When In2GaAlP4 (P-4m2) is calculated with PET-OMAD-S (machine-learned potential), the GH is 34.03 GPa, the Young's modulus (Voigt–Reuss–Hill average) is 88.22 GPa, the C11 is 126.2 GPa, the C12 is 33.13 GPa, the C13 is 56.73 GPa and the C33 is 103.5 GPa.

We ran PET-OMat-S (machine-learned potential) on HgMg3S2Se2 (Pmm2) and found that its GH is 16.60 GPa, its Young's modulus (Voigt–Reuss–Hill average) is 44.68 GPa, its νH is 0.346, its polycrystalline longitudinal sound velocity is 4.211 km/s, its transverse elastic wave velocity in the polycrystal is 2.043 km/s and its θD from the mean sound velocity is 231.1 K.

We ran MACE-MPA-0 (machine-learned potential) on Mg3Co4Si4 (I-43m) and found that its GH is 35.23 GPa, its Young's modulus (Voigt–Reuss–Hill average) is 96.44 GPa, its C11 is 171.6 GPa, its C12 is 97.81 GPa, its C44 is 34.16 GPa and its νH is 0.369.

When Mg4SnGeO8 (F-43m) is calculated with PET-OMAD-S (machine-learned potential), the GH is 90.31 GPa, the Young's modulus (Voigt–Reuss–Hill average) is 226.5 GPa, the highest phonon frequency at q = 0 for the cell used in the calculation is 745.0 1/cm, the mixing energy relative to Mg2GeO4 and Mg2SnO4 in the Fd-3m structure is 11.18 meV per atom, the νH is 0.254 and the polycrystalline longitudinal sound velocity is 7.709 km/s.

When BaSrPd2Zn2 (P-3m1) is calculated with PET-OMAD-S (machine-learned potential), the GH is 19.91 GPa, the Young's modulus (Voigt–Reuss–Hill average) is 52.91 GPa, the C11 is 92.68 GPa, the C12 is 58.23 GPa, the C13 is 31.56 GPa and the C33 is 59.91 GPa.

We ran MACE-MPA-0 (machine-learned potential) on Ag2ZnSiS2TeSe (P1) and found that its GH is 15.44 GPa, its Young's modulus (Voigt–Reuss–Hill average) is 41.75 GPa, its highest phonon frequency at q = 0 for the cell used in the calculation is 438.6 1/cm, its mixing energy relative to Ag2ZnSiS2Te2 and Ag2ZnSiS2Se2 in the C2 structure is 3.370 meV per atom, its νH is 0.352 and its polycrystalline longitudinal sound velocity is 3.703 km/s.

We ran MACE-MPA-0 (machine-learned potential) on ZrCuPdAu (Pmmm) (remark: doubtful: it relaxed to a cell whose proportions differ from the given one's by over 8%) and found that its GH is 24.67 GPa, its Young's modulus (Voigt–Reuss–Hill average) is 69.51 GPa, its νH is 0.409, its polycrystalline longitudinal sound velocity is 3.764 km/s, its transverse elastic wave velocity in the polycrystal is 1.478 km/s and its θD from the mean sound velocity is 194.6 K.

When CaIn2PbIBr5 (P1) is calculated with PBEsol, the GH is 4.79 GPa, the Young's modulus (Voigt–Reuss–Hill average) is 13.26 GPa, the highest phonon frequency at q = 0 for the cell used in the calculation is 186.8 1/cm, the mixing energy relative to CaIn2PbBr6 and CaIn2PbI6 in the R3 structure is 1.184 meV per atom, the νH is 0.383 and the polycrystalline longitudinal sound velocity is 2.353 km/s.

When Mn2FeSn3 (Cmmm) is calculated with SevenNet-0 (machine-learned potential), the GH is 38.99 GPa, the Young's modulus (Voigt–Reuss–Hill average) is 102.1 GPa, the νH is 0.310, the polycrystalline longitudinal sound velocity is 4.286 km/s, the transverse elastic wave velocity in the polycrystal is 2.250 km/s and the θD from the mean sound velocity is 282.0 K.

When CdAlBiS (R3m) is calculated with PBEsol, the GH is 19.02 GPa, the Young's modulus (Voigt–Reuss–Hill average) is 50.39 GPa, the C11 is 78.08 GPa, the C12 is 35.28 GPa, the C13 is 29.34 GPa and the C33 is 87.93 GPa.

We ran MACE-MPA-0 (machine-learned potential) on NbPd2Zn3 (P4mm) and found that its GH is 38.36 GPa, its Young's modulus (Voigt–Reuss–Hill average) is 103.9 GPa, its C11 is 163.3 GPa, its C12 is 98.25 GPa, its C13 is 110.0 GPa and its C33 is 123.0 GPa.

We ran optB88-vdW on MgGeTe2 (R-3m) and found that its GH is 31.61 GPa, its Young's modulus (Voigt–Reuss–Hill average) is 78.47 GPa, its C11 is 88.39 GPa, its C12 is 24.08 GPa and its C13 is 36.63 GPa.

We ran PBEsol on Al2BSb3 (I-4m2) and found that its GH is 34.08 GPa, its Young's modulus (Voigt–Reuss–Hill average) is 86.89 GPa, its C11 is 111.5 GPa, its C12 is 30.23 GPa, its C13 is 46.33 GPa and its C33 is 111.3 GPa.

We ran EAM (force field) on WAgNi4 (F-43m) and found that its GH is 69.37 GPa, its Young's modulus (Voigt–Reuss–Hill average) is 183.2 GPa, its C11 is 244.9 GPa, its C12 is 132.7 GPa, its C44 is 79.95 GPa and its νH is 0.321.

We ran PET-MAD-S 1.6 (machine-learned potential) on Cu3Sc2AlO6 (C2/m) and found that its GH is 58.68 GPa, its Young's modulus (Voigt–Reuss–Hill average) is 156.2 GPa, its highest phonon frequency at q = 0 for the cell used in the calculation is 702.2 1/cm, its mixing energy relative to CuAlO2 and CuScO2 in the R-3m structure is 33.42 meV per atom, its νH is 0.331 and its polycrystalline longitudinal sound velocity is 6.996 km/s.

We ran PET-MAD-S 1.6 (machine-learned potential) on Ba3Sr3AsP2Br3 (Cm) and found that its GH is 17.37 GPa, its Young's modulus (Voigt–Reuss–Hill average) is 43.27 GPa, its highest phonon frequency at q = 0 for the cell used in the calculation is 224.8 1/cm, its mixing energy relative to BaSrPBr and BaSrAsBr in the R3m structure is 0.806 meV per atom, its νH is 0.245 and its polycrystalline longitudinal sound velocity is 3.523 km/s.

We ran MACE-MPA-0 (machine-learned potential) on Gd2MnFe2 (Immm) (remark: doubtful: it relaxed to a cell whose proportions differ from the given one's by over 8%) and found that its GH is 25.11 GPa, its Young's modulus (Voigt–Reuss–Hill average) is 66.86 GPa, its νH is 0.331, its polycrystalline longitudinal sound velocity is 3.406 km/s, its transverse elastic wave velocity in the polycrystal is 1.711 km/s and its θD from the mean sound velocity is 215.5 K.

When Sr2Co3O5 (Immm) is calculated with PET-OMat-S (machine-learned potential) (remark: doubtful: the cell is unstable against strain in DFT), the GH is 55.09 GPa, the Young's modulus (Voigt–Reuss–Hill average) is 141.2 GPa, the νH is 0.282, the polycrystalline longitudinal sound velocity is 5.763 km/s, the transverse elastic wave velocity in the polycrystal is 3.176 km/s and the θD from the mean sound velocity is 446.6 K.

We ran PET-OMat-S+D3(BJ) (machine-learned potential) on LiTaOsGe (F-43m) and found that its GH is 94.02 GPa, its Young's modulus (Voigt–Reuss–Hill average) is 243.7 GPa, its C11 is 270.9 GPa, its C12 is 163.1 GPa, its C44 is 136.5 GPa and its νH is 0.296.

When Ta2W (I4/mmm) is calculated with PET-OMAD-S (machine-learned potential), the GH is 55.03 GPa, the Young's modulus (Voigt–Reuss–Hill average) is 151.4 GPa, the C11 is 284.2 GPa, the C12 is 171.4 GPa, the C13 is 161.3 GPa and the C33 is 275.9 GPa.

When Ni2PdSn (P4/mmm) is calculated with PBEsol, the GH is 79.26 GPa, the Young's modulus (Voigt–Reuss–Hill average) is 208.1 GPa, the highest phonon frequency at q = 0 for the cell used in the calculation is 259.8 1/cm, the νH is 0.313, the polycrystalline longitudinal sound velocity is 5.271 km/s and the transverse elastic wave velocity in the polycrystal is 2.751 km/s.

We ran PET-MAD-S 1.6 (machine-learned potential) on NaAlTe2 (I-42d) and found that its GH is 7.95 GPa, its Young's modulus (Voigt–Reuss–Hill average) is 21.46 GPa, its C11 is 48.52 GPa, its C12 is 21.19 GPa, its C13 is 22.03 GPa and its C33 is 20.30 GPa.

We ran PBEsol on NaRhTe2 (R-3m) and found that its GH is 21.40 GPa, its Young's modulus (Voigt–Reuss–Hill average) is 55.33 GPa, its C11 is 105.5 GPa, its C12 is 36.45 GPa and its C13 is 27.12 GPa.

We ran SevenNet-l3i5 (machine-learned potential) on ZnSnSeO6 (P312) and found that its GH is 36.69 GPa, its Young's modulus (Voigt–Reuss–Hill average) is 100.0 GPa, its C11 is 247.2 GPa, its C12 is 138.3 GPa, its C13 is 59.63 GPa and its C33 is 153.2 GPa.

When SrY2Te4 (P2/m) is calculated with SevenNet-0 (machine-learned potential), the GH is 15.56 GPa, the Young's modulus (Voigt–Reuss–Hill average) is 39.37 GPa, the νH is 0.265, the polycrystalline longitudinal sound velocity is 3.148 km/s, the transverse elastic wave velocity in the polycrystal is 1.781 km/s and the θD from the mean sound velocity is 176.2 K.

We ran PET-OMAD-S (machine-learned potential) on NbSi (Cmcm) and found that its GH is 82.13 GPa, its Young's modulus (Voigt–Reuss–Hill average) is 212.2 GPa, its νH is 0.292, its polycrystalline longitudinal sound velocity is 6.488 km/s, its transverse elastic wave velocity in the polycrystal is 3.519 km/s and its θD from the mean sound velocity is 472.5 K.

We ran PET-MAD-S 1.6+D3(BJ) (machine-learned potential) on CsRbI2 (P4/mmm) and found that its GH is 8.87 GPa, its Young's modulus (Voigt–Reuss–Hill average) is 21.87 GPa, its C11 is 29.33 GPa, its C12 is 5.35 GPa, its C13 is 5.95 GPa and its C33 is 30.03 GPa.

We ran PET-OMAD-S (machine-learned potential) on MgCdSn2P4 (I-4) and found that its GH is 28.20 GPa, its Young's modulus (Voigt–Reuss–Hill average) is 73.04 GPa, its C11 is 82.89 GPa, its C12 is 46.79 GPa, its C13 is 47.76 GPa and its C33 is 84.44 GPa.

When NbCo5 (P-62m) is calculated with r2SCAN (remark: doubtful), the GH is 70.24 GPa, the Young's modulus (Voigt–Reuss–Hill average) is 188.9 GPa, the C11 is 310.8 GPa, the C12 is 205.4 GPa, the C13 is 116.3 GPa and the C33 is 336.9 GPa.

When Ba2SrSc (Pmmm) is calculated with PET-MAD-S 1.6 (machine-learned potential), the GH is 6.81 GPa, the Young's modulus (Voigt–Reuss–Hill average) is 17.39 GPa, the νH is 0.278, the polycrystalline longitudinal sound velocity is 2.480 km/s, the transverse elastic wave velocity in the polycrystal is 1.377 km/s and the θD from the mean sound velocity is 126.4 K.

We ran PBEsol on La3YP4 (Pm-3m) and found that its GH is 48.84 GPa, its Young's modulus (Voigt–Reuss–Hill average) is 121.8 GPa, its highest phonon frequency at q = 0 for the cell used in the calculation is 244.0 1/cm, its mixing energy relative to LaP and YP in the Fm-3m structure is 33.85 meV per atom, its νH is 0.246 and its polycrystalline longitudinal sound velocity is 5.329 km/s.

We ran PET-MAD-S 1.6 (machine-learned potential) on Na2InGaS4 (I-42m) and found that its GH is 9.58 GPa, its Young's modulus (Voigt–Reuss–Hill average) is 26.74 GPa, its C11 is 51.23 GPa, its C12 is 45.95 GPa, its C13 is 30.23 GPa and its C33 is 70.21 GPa.